DFT results

rev-vdW-DF2 run on conversion of adsorbed CH₃NC(CH₃)NCH₂ and adsorbed oxygen into adsorbed CH₃NC(CH₃)NCH and adsorbed OH on Ru(0001) (remark: not checked against measurements) finished: ΔE_rxn (species adsorbed separately) = 0.56 eV
HSE run on diamond cubic silicon in Fd-3m, substitutional Se (SeSi), net spin 1 μB at charge +1 and 0 μB at charge 0 (remark: such energies were too low in their lab check) finished: vertical luminescence energy for conduction-band electron capture, initial defect charge +1 = 0.22 eV, vertical electron photoionization energy of the defect in charge state 0 = 0.26 eV, vertical photoluminescence energy for hole capture at charge 0 = 0.88 eV, vertical hole photoionization energy of the defect in charge state +1 = 0.92 eV
RPBE on rescaled r2SCAN geometries run on NiSi2 in Fm-3m, free-standing 1.71 nm thick (110) film, 9 atomic layers finished: density of states at the Fermi level = 0.325 states/(eV atom)
scalar-relativistic r2SCAN run on isolated neutral Tc–Sb atom pair, lowest electronic state found finished: HOMO energy at 2.4 Å = -4.14 eV
PBEsol ΔSCF on r2SCAN+rVV10 geometries run on amorphous Si3N4 with 4.3 NH2 and 4.3 NH per nm², O atom (bonded to C, and to Si of the surface) of intact adsorbed MeCHO, coverage 0.86 per nm² (remark: not checked against measurements; one small patch, and a learned potential made the glass; the surface is metastable, as it has a lower form; at best metastable, as a reacted form is lower) finished: core-level O 1s binding-energy shift (relative to O bonded to C in gaseous MeCHO) = -3.42 eV
scalar-relativistic Hartree-Fock run on an isolated pair of neutral Mg and Nb atoms, lowest electronic state found, head-on collision, by centre-of-mass energy (remark: not checked against measurements) finished: distance of closest approach at 1000 eV = 0.500 Å, distance of closest approach at 3000 eV = 0.3279 Å
RPBE-D3(0) on r2SCAN+rVV10 geometries run on one Cl atom on free-standing graphene with a six-atom hole (one ring) whose 6 rim atoms each carry one H (remark: barely checked against measurements) finished: atomic binding energy at the strongest binding site (free-atom reference, exothermic positive) = 1.69 eV, energy relative to ½ Cl2 (at its deepest site) = -0.39 eV
r2SCAN+rVV10 run on Nb (single atom) / free-standing 1L h-BN with one V_B, at the transition state for passing through finished: deformation energy, E_def, of the 2D sheet = 1.30 eV
harmonic transition-state theory on r2SCAN+rVV10//rev-vdW-DF2 run on reaction Cu(hfac)2* → Cu(CF3C(O)CC(CF3)O)(hfac)* + H* on Al-terminated θ-CuAl2(001) precovered with 2.7 CH3 per nm², 1.83 nm² cell, hfac: hexafluoroacetylacetonate (remark: the same calculation in rev-vdW-DF2 missed its lab check on clean surfaces' barriers; the barrier may be too high, as the path starts above the reactants' lowest state; the surface itself rearranges; may be too fast, as any rise to the separated fragments isn't counted) finished: log10 of the reactive uptake coefficient at 300 °C, excluding site blocking by the layer = 0.0
HSE run on diamond (carbon), substitutional Zn (ZnC) finished: maximum stable charge state = 1 e, lower limit of the stable charge states = -2 e
scalar-relativistic MP2 run on isolated neutral S–Ir atom pair, lowest electronic state found, relative to the separate atoms (remark: not checked against measurements) finished: V(r = 0.45 Å) = 2372.5 eV, V(r = 0.5 Å) = 1708.1 eV, V(r = 0.6 Å) = 944.1 eV, V(r = 0.7 Å) = 557.6 eV, V(r = 0.8 Å) = 338.3 eV, V(r = 0.9 Å) = 205.4 eV
ωB97M-V//ωB97X-D3(BJ) run on OH⁺ + Mo dissociation channel of gaseous Mo(OH)⁺ (remark: not checked against measurements) finished: 0 K dissociation energy = 9.20 eV
PBE0-D3(BJ)//ωB97X-D3(BJ) run on dissociative electron ionisation of an isolated FeCl₂ molecule into FeCl⁺, atomic chlorine and 2 outgoing electrons (remark: not checked against measurements) finished: thermochemical threshold at 0 K = 12.61 eV
harmonic transition-state theory on r2SCAN+rVV10//rev-vdW-DF2 run on *C₂H₅ → *CH₃CH + *H on Al₃Ti(110) (Al-terminated) (remark: the same calculation in rev-vdW-DF2 missed its lab check on barriers) finished: base-10 logarithm of the forward reaction rate constant in s⁻¹ at 200 °C = 3.2, base-10 logarithm of the forward reaction rate constant in s⁻¹ at 300 °C = 4.7, base-10 logarithm of the forward reaction rate constant in s⁻¹ at 400 °C = 5.9, common logarithm of the rate constant of the back reaction in s⁻¹ per site, at 300 °C and unit coverages = 6.4
ωB97X-D3(BJ) run on gaseous TaH, name: tantalum monohydride (remark: a ground state's spin is unsure) finished: vibrational zero-point energy = 0.115 eV, harmonic frequency ω_e = 1861 1/cm
r2SCAN+rVV10//rev-vdW-DF2 run on BiI3-type vanadium(III) bromide (remark: not checked against measurements; open d shells are described poorly without a U) finished: formation free energy at 200 °C including harmonic vibrational contributions, with solid V and Br₂ gas at 1 bar as reference states = -1.100 eV/atom, formation free energy at 300 °C including harmonic vibrational contributions, with solid V and Br₂ gas at 1 bar as reference states = -1.041 eV/atom, formation free energy at 400 °C including harmonic vibrational contributions, with solid V and Br₂ gas at 1 bar as reference states = -0.983 eV/atom
DFT-LDA run on polar orthorhombic (Pca21) HfO2 with Al on 6.25% of the cation sites and compensating vacancies on 1.56% of the O sites, clamped to the polar phase's (001) plane at +2% biaxial strain, in its own lowest orientation, one quasi-random Hf30Al2O63 cell (remark: not checked against measurements) finished: energy referenced to the polar Pca21 film = -12.6 meV per formula unit
scalar-relativistic r2SCAN run on isolated neutral Tc–In atom pair, lowest electronic state found finished: HOMO energy at 0.8 Å = -4.56 eV, HOMO energy at 0.9 Å = -4.55 eV, HOMO energy at 1 Å = -4.45 eV, HOMO energy at 1.1 Å = -4.36 eV, HOMO energy at 1.2 Å = -4.39 eV, HOMO energy at 1.3 Å = -4.50 eV
transition-state theory on r2SCAN-D4//PBE0-D3(BJ) run on the gas-phase reaction Bi(OtBu)3 + NH3 → Bi(NH2)(OtBu)2 + tBuOH (remark: not checked against measurements; the barrier from the reactants' complex may be much higher) finished: log10 of the rate per molecule in s⁻¹ at a co-reactant partial pressure of 100 Pa and 200 °C = -4.4, log10 of the rate per molecule in s⁻¹ at a co-reactant partial pressure of 100 Pa and 300 °C = -3.4, log10 of the rate per molecule in s⁻¹ at a co-reactant partial pressure of 100 Pa and 400 °C = -2.6
ωB97M-V//ωB97X-D3(BJ) run on gaseous ReO(OMe), name: methoxooxorhenium finished: proportion of Re 6s character in the vertically ionised molecular orbital = 55 %, proportion of Re 5d character in the vertically ionised molecular orbital = 38 %, proportion of O 2p character in the vertically ionised molecular orbital = 6 %, √⟨r²⟩ of the orbital emptied upon vertical ionization = 1.6 Å
HSE run on CdLi₂Pb in F-43m, r2SCAN structure (remark: the lattice has imaginary phonons at 295 K in one or more functionals) finished: average Fermi velocity = 8.51 ×10⁵ m/s
r2SCAN on HSE06 geometries run on zinc-blende SiGe in F-43m, vacancy of Ge, an ordered alloy, charge -2, spin 1, about D2d symmetry, nucleus: Ge with 4 Si at 2.40 to 2.43 Å, 2.43 Å from the atom with the most spin, mean of 8 alike (remark: a lower, rearranged state exists; the state is in doubt; the isotropic part lacks core polarization) finished: ⁷³Ge isotropic HF parameter a = -2.07 MHz, b(⁷³Ge) (hyperfine tensor with A∥ = a + 2b) = -0.51 MHz
r2SCAN on r2SCAN+rVV10 geometries run on OH-terminated m-HfO₂(-111) (terminal OH: 2.3 nm⁻², bridging OH: 2.3 nm⁻²), reacted HfBr4 (split into Br3Hf (on Hf and O) and Br (on Hf)), coverage 0.76 per nm² (remark: other products may be lower) finished: ΔE_vac relative to the adsorbate-free surface = 0.93 eV
HSE06 on r2SCAN geometries run on extra Mo atom in porous organosilicate glass (SiCOH) with two methyl groups to three Si, charge +1, mean over cells (remark: not checked against measurements; the glass is a bond-switching model; an electronic state is unsure; a saddle is unconfirmed; a lower path may be missing) finished: overall barrier to travel 10 Å from the most stable position = 2.30 eV